Calculated properties

| crystal | symmetry | case | theory | max. power factor/τ (T = 300 K) [×10¹⁰ W/(m K² s)] | max. power factor/τ (T = 600 K) [×10¹⁰ W/(m K² s)] | max. power factor/τ (T = 900 K) [×10¹⁰ W/(m K² s)] |
|---|---|---|---|---|---|---|
| AgBiS$_{2}$ | R$\bar{3}$m | mobile electrons | HSE06 + spin-orbit coupling | 7.7 | 14 | 22 |
| ordered Cd$_{0.5}$Zn$_{0.5}$Te | Cm | mobile electrons | r2SCAN + spin-orbit coupling | 1.2 | 3.3 | 8.5 |